Computed values

Q: What does r²SCAN molecular dynamics give for the recoil ejection of SiBr from the surface of (2×1)-reconstructed silicon (100) surface with one bromine atom bonded to each dimer atom (individual trajectory after a 17.36 eV surface-normal kick toward the vacuum on SiBr as a whole, linked to the slab by 3 Si–Si bonds, its Si located 2.10 Å below the uppermost atom, 1.18 nm² cell at 0 K)?
A: The rise of the SiBr (at 77.09 fs) is 3.54 Å, the rise of the SiBr (at 90.5 fs) is 4.06 Å and the rise of the SiBr (at 103.54 fs) is 4.55 Å.